formula & system & method & remark & result \\
\hline
reaction [Sn(OH)(H2O)5]³⁺ ⇌ [Sn(OH)2(H2O)4]²⁺ + H⁺ in aqueous solution & - & PBE0-D3(BJ)/SMD//B3LYP-D4 with no outer waters and a literature proton hydration energy & the same calculation in ωB97M-V/SMD missed its lab check; the method's mean absolute error on like measurements is 4.1 log units & pK_a at 25 °C -12.5 \\
acid dissociation [Fe(C2O4)(H2O)4]⁺ ⇌ [Fe(C2O4)(OH)(H2O)3] + H⁺ in water & ligand, in any protonation state: oxalate & PBE0-D3(BJ)/SMD//B3LYP-D4 with 12 explicit outer waters & the same calculation in ωB97M-V/SMD missed its lab check; the method's mean absolute error on like measurements is 2.2 log units & pK_a at 25 °C -0.2 \\
aqueous equilibrium [Bi(C3H4N2)(H2O)7]³⁺ ⇌ [Bi(C3H4N2)(OH)(H2O)4]²⁺ + 2 H2O + H⁺ & ligand, in any protonation state: pyrazole & r²SCAN-D4/SMD//B3LYP-D4 with 12 explicit outer waters & the same calculation in ωB97M-V/SMD missed its lab check; the method's mean absolute error on like measurements is 2.6 log units & pK_a at 25 °C 1.8 \\
acid dissociation [Si(C4H5O6)(OH)3] ⇌ [Si(C4H4O6)(OH)3]⁻ + H⁺ in water & ligand, in any protonation state: L-tartrate & ωB97M-V/SMD//B3LYP-D4 with no outer waters and a literature proton hydration energy & this method missed its lab check; the method's mean absolute error on like measurements is 4.1 log units & pK_a at 25 °C -0.4; standard reaction free energy ΔG° at 25 °C -2.1 kJ mol⁻¹ \\
the aqueous equilibrium [Sb(C2O4)(OH)(H2O)] ⇌ [Sb(C2O4)(OH)2]⁻ + H⁺ & ligand, in any protonation state: oxalate & r²SCAN-D4/SMD//B3LYP-D4 with 12 explicit outer waters & the same calculation in ωB97M-V/SMD missed its lab check; the method's mean absolute error on like measurements is 2.6 log units & pK_a at 25 °C 1.9 \\
aqueous-phase conversion of [Hf(OH)3(H2O)4]⁺ to [Hf(OH)4(H2O)2] with release of H2O and H⁺ & - & r²SCAN-D4/SMD//B3LYP-D4 with no outer waters and a literature proton hydration energy & the same calculation in ωB97M-V/SMD missed its lab check; the method's mean absolute error on like measurements is 4.0 log units & pK_a at 25 °C 1.4 \\
acid dissociation HCO3⁻ ⇌ CO3²⁻ + H⁺ in aqueous solution & ligand, in any protonation state: carbonate & ωB97M-V/SMD//B3LYP-D4 with no outer waters and a literature proton hydration energy & this method missed its lab check; the method's mean absolute error on like measurements is 3.0 log units & pK_a at 25 °C 17.7; standard reaction free energy ΔG° at 25 °C 101.0 kJ mol⁻¹ \\
acid dissociation [Mo(OH)2(H2O)4]⁺ ⇌ [Mo(OH)3(H2O)3] + H⁺ in water & - & ωB97M-V/SMD//B3LYP-D4 with 12 explicit outer waters & this method missed its lab check; the method's mean absolute error on like measurements is 1.6 log units & pK_a at 25 °C 8.5; standard reaction free energy ΔG° at 25 °C 48.4 kJ mol⁻¹ \\
acid dissociation [VO(OH)2(H2O)2] ⇌ [VO(OH)3(H2O)]⁻ + H⁺ in water & - & r²SCAN-D4/SMD//B3LYP-D4 with 12 explicit outer waters & the same calculation in ωB97M-V/SMD missed its lab check; the method's mean absolute error on like measurements is 2.6 log units & pK_a at 25 °C 4.7 \\
acid dissociation [Ti(OH)3(H2O)3] ⇌ [Ti(OH)4(H2O)2]⁻ + H⁺ in water & - & PBE0-D3(BJ)/SMD//B3LYP-D4 with 12 explicit outer waters & the same calculation in ωB97M-V/SMD missed its lab check; the method's mean absolute error on like measurements is 2.2 log units & pK_a at 25 °C 11.0 \\
proton dissociation step [Pt(NH3)(H2O)3]^2+ <=> [Pt(NH3)(OH)(H2O)2]^+ + H^+ in water & - & ωB97M-V/C-PCM//B3LYP-D4 with no outer waters and a literature proton hydration energy & the same calculation in ωB97M-V/SMD missed its lab check & pK_a at 25 °C -5.5 \\
acid dissociation C4H6NO4⁻ ⇌ C4H5NO4²⁻ + H⁺ in aqueous solution & ligand, in any protonation state: iminodiacetate & LC-ωPBE-D3(BJ)/SMD//B3LYP-D4 with no outer waters and a literature proton hydration energy & the same calculation in ωB97M-V/SMD missed its lab check; the method's mean absolute error on like measurements is 3.8 log units & pK_a at 25 °C 13.5 \\